MACE-MPA-0 (machine-learned potential) predicts that rhombohedral NiRh3La2 (R-3m) has a volume of 18.5 Å3/atom.
PET-OMAD-S (machine-learned potential) gives orthorhombic CuPdRhZr (Pmmm) (remark: without LO-TO splitting) a highest optical phonon frequency at Γ of 216 1/cm.
SCAN+rVV10 gives rhombohedral Al3YO6 (R3) a volume of 9.5 Å3/atom.
r²SCAN+SOC gives rhombohedral ordered Cd0.2Zn0.8Se0.4Te0.6 (R3m) a theoretical band gap Eg of 0.80 eV.
DFT-PBEsol predicts that triclinic ordered Sr0.5Ca0.5IBr (P-1) has a polycrystalline shear wave velocity of 1.486 km s⁻¹ and a ΘD (elastic) of 152.1 K.
GAM predicts that tetragonal GaHg2CuSe4 (I-4) has a Hill shear modulus of 18.01 GPa, a Young's modulus (Voigt–Reuss–Hill average) of 46.81 GPa, a single-crystal elastic constant C11 of 54.54 GPa, a single-crystal elastic constant C12 of 31.61 GPa, a single-crystal elastic constant C13 of 31.48 GPa and a single-crystal elastic constant C33 of 52.20 GPa.
SevenNet-0 (machine-learned potential) gives monoclinic SnCoSi (P2_1/m) (remark: without LO-TO splitting) a highest optical phonon frequency at Γ of 412 1/cm.
hybrid DFT (HSE06) gives cubic TaAlPb2O6 (Fm-3m) (at 3 GPa) (remark: without LO-TO splitting) a highest optical phonon frequency at Γ of 866 1/cm.
DFT-PBEsol predicts that monoclinic K4HClBr2 (P2/m) (+1.5% biaxial strain in the (001) plane) has a static dielectric constant of 7.5.
DFT-PBEsol predicts that tetragonal AlV3 (P4/mmm) (-1.6% biaxial strain in the (100) plane) has an electronic density of states near the Fermi level (within about 0.2 eV) of 0.755 states/eV per atom, a mean carrier speed at the Fermi energy of 2.735 10⁵ m/s, an energy relative to the unstrained structure of 5.981 meV/atom and an average of the two in-plane principal stresses (tension taken as positive) of -4.420 GPa.
rev-vdW-DF2 gives triclinic In2CuAgSe3S (P1) (remark: doubtful: it includes the strain energy of another functional's geometry) a ΔE_mix vs. I-4 AgCuIn2Se4 and I-4 AgCuIn2S4 of 1.299 meV/atom.
DFT (r2SCAN) predicts that rhombohedral ScYSe2 (R3m) (remark: doubtful) has a room-temperature resistivity of 60.9 uOhm cm.
hybrid DFT (HSE06) predicts that monoclinic AlWO4 (C2/m) (+1% biaxial strain in the (001) plane) has a theoretical Eg (direct) of 2.381 eV, an energy relative to the unstrained structure of 2.739 meV/atom and an average of the two in-plane principal stresses (tension taken as positive) of 4.401 GPa.
hybrid DFT (HSE06) predicts that orthorhombic ordered Ga0.25Al0.75Sb0.75As0.25 (Pmm2) has a compression modulus of 59 GPa.
DFT-PBEsol predicts that rhombohedral perovskite CoLaO3 has an electronic density of states near the Fermi level (within about 0.4 eV) of 0.685 states/eV per atom and a maximum phonon frequency at Γ (simulation cell) of 625.7 1/cm.
DFT (r2SCAN) predicts that BaSr2CaTe4 (P2/m) (+0.5% biaxial strain in the (100) plane) has an a-axis lattice constant of 8.208 Å, a unit-cell edge length b of 4.780 Å, a unit-cell parameter c of 8.284 Å, a ρ of 4.681 g cm⁻³, an average nearest-neighbour interatomic distance of 3.340 Å and a shortest Te–neighbor distance in the first coordination shell of 3.311 Å.
DFT-PBEsol gives tetragonal TlMgRbF4 (I4mm) (+2.4% biaxial strain in the (001) plane, other dimensions held) a wavenumber of the lowest-lying optical phonon at the Brillouin zone centre (negative if imaginary) of 37.96 1/cm, an orientationally averaged electronic relative permittivity εr,∞ of 2.700, a zero-frequency electronic refractive index (directional average) of 1.643 and a Δn (ne − no) of -0.055.
DD-PBE0 gives orthorhombic Rb3CsTeHI (Imm2) (+3% shear strain between [100] and [010]) a theoretical band gap Eg of 3.90 eV.
DFT-PBEsol predicts that LaCu4In (F-43m) (+2% biaxial strain in the (001) plane) has a volume of 16.5 Å3/atom.
rMS-RPBEl predicts that cubic CuRhIrTi (F-43m) has an E_f of -0.50 eV per atom.
MACE-MPA-0 (machine-learned potential) gives monoclinic In2BaTe2Se2 (C2) a Hill shear modulus of 12.20 GPa, a Young's modulus (Voigt–Reuss–Hill average) of 30.63 GPa, a maximum phonon frequency at Γ (simulation cell) of 205.1 1/cm, a ΔE_mix vs. I422 BaIn2Te4 and I422 BaIn2Se4 of 17.53 meV/atom, a Poisson's ratio νH in the Hill approximation of 0.255 and a polycrystalline P-wave velocity of 2.703 km s⁻¹.
DFT-PBEsol gives tetragonal ordered Sr0.5Ca0.5La2InN (I4/mmm) (+3.6% uniaxial strain along [110], other dimensions held) (remark: without LO-TO splitting) a highest optical phonon frequency at Γ of 369 1/cm.
HSE12s gives orthorhombic ordered LaIn0.5Ga1.5Al2 (Amm2) a theoretical band gap Eg of 0.00 eV.
DFT (r2SCAN) gives Pt8Cu2ZnHg (I4/mmm) a ρ of 18.20 g cm⁻³, an average nearest-neighbour interatomic distance of 2.707 Å, an a-axis lattice constant of 3.941 Å, a unit-cell parameter c of 22.96 Å and a ⟨dNN⟩ (Cu site, 12-fold coordination) of 2.682 Å.